DFT results

EAM (force field) predicts that AlMoNi$_2$ (Fm-3m) has a lowest zone-centre optic mode frequency (negative when imaginary) of 169.1 cm^-1.
PET-MAD-S 1.6 (machine-learned potential) gives F$_4$MgZn (Cmmm) a lowest zone-centre optic mode frequency (negative when imaginary) of 79.87 cm^-1.
vdW-DF-cx gives rock-salt rubidium hydride ((001) in-plane biaxial strain of -0.75%) a lowest zone-centre optic mode frequency (negative when imaginary) of 419.6 cm^-1.
PBE predicts that a 2D form of IPW (biaxial strain ε$_∥$ = -3%) has a lowest zone-centre optic mode frequency (negative when imaginary) of 93.25 cm^-1.
PET-OMat-S (machine-learned potential) predicts that K2PbCuBr6 (Fm-3m) has a lowest zone-centre optic mode frequency (negative when imaginary) of -37.43 cm^-1.
PET-MAD-S 1.6 (machine-learned potential) predicts that In$_2$SSe (Pmn2$_1$) (remark: doubtful: it relaxed to a cell whose proportions differ from the given one's by over 8%) has a lowest zone-centre optic mode frequency (negative when imaginary) of 38.22 cm^-1.
PBE gives a 2D form of Bi$_2$Te$_3$ (bismuth(III) telluride) a lowest zone-centre optic mode frequency (negative when imaginary) of 37.64 cm^-1.
PET-OMAD-S (machine-learned potential) gives GeSi7 (Amm2) (at 6 GPa) a lowest zone-centre optic mode frequency (negative when imaginary) of 65.98 cm^-1.
rigid-ion Morse (force field) gives t-zirconium oxide (remark: doubtful: the result may have an error that comes from the set-up or the analysis) a lowest zone-centre optic mode frequency (negative when imaginary) of 211.4 cm^-1.
PBEsol gives TiO$_2$ (titania) (Pnma) (strained +1.5% in shear between [100] and [010]) a lowest zone-centre optic mode frequency (negative when imaginary) of 30.13 cm^-1, an ε$_∞$ (isotropic average) of 4.351 and a polarization-averaged long-wavelength refractive index of 2.086. Experimentally, unstrained TiO2 (anatase, I41/amd) has a refractive index of 2.52. Experimentally, unstrained TiO2 (rutile, P42/mnm) has an electronic permittivity of 7.37 (weighted mean over directions).
PBE+D3(BJ) predicts that AgIO$_4$ (I-42m) ((001) in-plane biaxial strain of +0.5%) has a lowest zone-centre optic mode frequency (negative when imaginary) of 77.26 cm^-1.
PBE predicts that AgNO$_3$ (silver(I) nitrate) (R-3c) has a lowest zone-centre optic mode frequency (negative when imaginary) of 34.48 cm^-1, an ε$_∞$ (isotropic average) of 3.620 and a polarization-averaged long-wavelength refractive index of 1.903. Measurements on AgNO3 (Pbca) find a refractive index of 1.73.